* a-InGaZnO (In:Ga:Zn = 2:2:1), O atom (bonded to 1 In, 2 Ga and 1 Zn; to 1 In and 2 Zn without the defect; 3.46 Å from the defect) at interstitial H (charge -1; as a hydroxyl; nearest metals In at 2.5 Å, Zn at 2.5 Å, In at 2.9 Å, Zn at 3.0 Å and In at 3.2 Å): LAK on r2SCAN geometries (remark: such values missed their lab check; a learned potential made the glass; metals trap two of the electrons, and in HSE06 such forms are almost never as stable as charge +1; includes a lasting rearrangement of the glass) NQCC C_Q for ¹⁷O 2.94 MHz
* amorphous In-Ga-Zn oxide (In:Ga:Zn = 1:3:2), O atom (bonded to 3 Ga; 2.69 Å from the defect) at an O vacancy (charge 0; the missing O was bonded to 3 Ga; nearest metals Ga at 1.4 Å, Ga at 1.7 Å, Ga at 2.1 Å, Ga at 3.5 Å and Ga at 3.5 Å): LAK on r2SCAN geometries (remark: such values missed their lab check; a learned potential made the glass) NQCC C_Q for ¹⁷O 4.37 MHz
* a-In-Zn-O (cation ratio In:Zn = 1:5), O atom (bonded to 4 Zn; 2.54 Å from the defect) at interstitial H (charge -1; as H on metal; nearest metals Zn at 1.6 Å, Zn at 1.9 Å, Zn at 2.4 Å, Zn at 2.4 Å and Zn at 2.9 Å): HSE06 on r2SCAN geometries (remark: such values missed their lab check; a learned potential made the glass; usually not the lowest form at this charge) NQCC C_Q for ¹⁷O 2.79 MHz
* InGaZnO4 quenched into the amorphous state at 270 K ps⁻¹, O atom (bonded to 1 In, 1 Ga and 1 Zn; 2.57 Å from the defect) at interstitial H (charge -1; as a hydroxyl; nearest metals Ga at 2.4 Å, In at 2.6 Å, In at 2.6 Å, Zn at 3.0 Å and Ga at 3.2 Å): LAK on r2SCAN geometries (remark: such values missed their lab check; a learned potential made the glass; it may ionize in a larger cell; metals trap two of the electrons, and in HSE06 such forms are almost never as stable as charge +1; includes a lasting rearrangement of the glass) NQCC C_Q for ¹⁷O 4.68 MHz
* a-In-Zn-O (cation ratio In:Zn = 1:1), O atom (bonded to 3 In and 1 Zn; to 2 In and 1 Zn without the defect; 2.63 Å from the defect) at interstitial H (charge -1; as H on metal; nearest metals Zn at 1.6 Å, Zn at 1.8 Å, In at 2.6 Å, In at 2.8 Å and Zn at 3.2 Å): r²SCAN (remark: such values missed their lab check; a learned potential made the glass; usually not the lowest form at this charge; includes a lasting rearrangement of the glass) NQCC C_Q for ¹⁷O -2.08 MHz, η (EFG) 0.82
* a-InGaZnO (In:Ga:Zn = 3:1:2), O atom (bonded to 1 In and 2 Zn at 1.90 to 1.99 Å), defect-free, quenched sample 7: r²SCAN (remark: such values missed their lab check; a learned potential made the glass) NQCC C_Q for ¹⁷O 3.71 MHz, η (EFG) 0.64
* a-InGaZnO (In:Ga:Zn = 4:2:3), O atom (bonded to 2 In and 1 Zn; to 2 In, 1 Ga and 1 Zn without the defect; 2.40 Å from the defect) at an O vacancy holding two H (charge 0; as two H on metals; the missing O was bonded to 2 In and 2 Ga; nearest metals Ga at 1.7 Å, Ga at 2.2 Å, In at 2.4 Å, In at 2.4 Å and Zn at 3.6 Å): r²SCAN (remark: such values missed their lab check; a learned potential made the glass) NQCC C_Q for ¹⁷O 4.17 MHz, η (EFG) 0.60
* amorphous In-Ga-Zn oxide (In:Ga:Zn = 5:1:6), O atom (bonded to 1 In, 2 Ga and 1 Zn; 3.00 Å from the defect) at interstitial H (charge -1; as H on metal; nearest metals Ga at 1.6 Å, Ga at 2.4 Å, Zn at 2.4 Å, Zn at 2.9 Å and In at 3.2 Å): r²SCAN (remark: such values missed their lab check; a learned potential made the glass; usually not the lowest form at this charge) NQCC C_Q for ¹⁷O 2.64 MHz, η (EFG) 0.70
* a-InGaZnO (In:Ga:Zn = 2:1:1), O atom (bonded to 2 In and 1 Ga; 1.68 Å from the defect) at interstitial H (charge +1; as a hydroxyl; nearest metals Zn at 2.4 Å, In at 2.6 Å, Zn at 2.6 Å, Ga at 2.7 Å and In at 2.8 Å): HSE06 on r2SCAN geometries (remark: such values missed their lab check; a learned potential made the glass; includes a lasting rearrangement of the glass) NQCC C_Q for ¹⁷O 4.35 MHz
* a-InGaZnO (In:Ga:Zn = 4:1:1), O atom (bonded to 2 Ga and 1 Zn; 2.85 Å from the defect) at an O vacancy (charge 0; the missing O was bonded to 2 In and 2 Ga; nearest metals Ga at 1.5 Å, Ga at 1.7 Å, In at 2.3 Å, In at 2.4 Å and Ga at 3.4 Å): LAK on r2SCAN geometries (remark: such values missed their lab check; a learned potential made the glass; the structure isn't a minimum in HSE06) NQCC C_Q for ¹⁷O 3.78 MHz
* a-In-Zn-O (cation ratio In:Zn = 1:2), O atom (bonded to 2 In and 2 Zn; 2.86 Å from the defect) at an O vacancy holding two H (charge +2; as one H on metal and a hydroxyl; the missing O was bonded to 2 In and 2 Zn; nearest metals Zn at 2.0 Å, In at 2.1 Å, In at 2.6 Å, Zn at 3.0 Å and Zn at 3.0 Å): r²SCAN (remark: such values missed their lab check; a learned potential made the glass) NQCC C_Q for ¹⁷O 2.08 MHz, η (EFG) 0.05
* amorphous In-Ga oxide (In:Ga = 1:2), O atom (bonded to 1 In and 2 Ga; to 1 In and 3 Ga without the defect; 2.09 Å from the defect) at an O vacancy (charge +2; the missing O was bonded to 1 In and 2 Ga; nearest metals Ga at 2.1 Å, In at 2.1 Å, Ga at 2.2 Å, Ga at 2.6 Å and Ga at 3.4 Å): HSE06 on r2SCAN geometries (remark: such values missed their lab check; a learned potential made the glass; includes a lasting rearrangement of the glass) NQCC C_Q for ¹⁷O 5.91 MHz
* a-Ga-Zn-O (cation ratio Ga:Zn = 5:1), O atom (bonded to 2 Ga and 1 Zn at 1.86 to 1.99 Å), defect-free, quenched sample 2: HSE06 on r2SCAN geometries (remark: such values missed their lab check; a learned potential made the glass) NQCC C_Q for ¹⁷O 5.77 MHz
* amorphous In-Ga oxide (In:Ga = 1:1), O atom (bonded to 2 In and 1 Ga at 1.84 to 2.20 Å), defect-free, quenched sample 4: HSE06 on r2SCAN geometries (remark: such values missed their lab check; a learned potential made the glass) NQCC C_Q for ¹⁷O 2.89 MHz
* a-InGaZnO (In:Ga:Zn = 2:1:3), O atom (bonded to 3 In and 1 Zn; 3.64 Å from the defect) at an O vacancy (charge 0; the missing O was bonded to 1 In, 2 Ga and 1 Zn; nearest metals Ga at 1.5 Å, In at 1.9 Å, Zn at 2.0 Å, Ga at 2.4 Å and In at 3.2 Å): HSE06 on r2SCAN geometries (remark: such values missed their lab check; a learned potential made the glass) NQCC C_Q for ¹⁷O 3.10 MHz
* glassy Ga2O3, O atom (bonded to 4 Ga; 3.84 Å from the defect) at interstitial H (charge +1; as a hydroxyl; nearest metals Ga at 2.2 Å, Ga at 2.3 Å, Ga at 2.6 Å, Ga at 2.9 Å and Ga at 2.9 Å): r²SCAN (remark: such values missed their lab check; a learned potential made the glass; includes a lasting rearrangement of the glass) NQCC C_Q for ¹⁷O -3.05 MHz, η (EFG) 0.29